According to DFT-r2SCAN, hexagonal V4GaC2P (P-6m2, no. 187) has a permittivity at 633 nm (ε1) of 6.0 and a permittivity at 633 nm (ε2) of 20.